Compound	Theory	Remark	Thermochemical threshold energy at 0 K [eV]
gas-phase dissociative electron attachment e⁻ + BMe(NMe2) → B(NMe2) + CH3⁻	B2GP-PLYP-D3(BJ)//ωB97X-D3(BJ)	not checked against measurements	2.96
SiCl₂(OSiH₃)⁺ + Cl + 2e⁻ channel in electron ionization of gaseous SiCl₃(OSiH₃)	PBE0-D3(BJ)//ωB97X-D3(BJ)	not checked against measurements	12.07